Calculated properties

r2SCAN+U shifted to the HSE06 gap predicts that V5O9 (P1) has a computed onset–gap separation (E_onset − E_gap) of 0.08 eV, an E_onset (direct absorption, α = 10/μm) of 1.70 eV, a direct absorption coefficient at 589 nm of 29 per μm and a limiting efficiency of a 0.5-micrometre-thick solar cell based on the direct absorption spectrum of 30.1 %. r2SCAN predicts that Ca3CePu2N6 (C2/m) has a cerium 5d occupation number per atom of 1.7, an occupied Ce 5d band center relative to the valence band maximum of -2.74 eV, a cerium 4f occupation number per atom of 0.9, an occupied Ce 4f band center relative to the valence band maximum of -1.63 eV, a plutonium 6d occupation number per atom of 1.7 and an occupied Pu 6d band center relative to the valence band maximum of -2.92 eV. HSE06 predicts that K2TlScCl6 (R3) has a computed minimum direct energy gap of 4.72 eV, a computed band-gap energy (incl. SOC) of 4.52 eV and a computed direct band gap with SOC of 4.59 eV. r2SCAN predicts that HfCrCo (Imma) has a ⟨ε2^inter⟩ (800–2500 nm) of 42.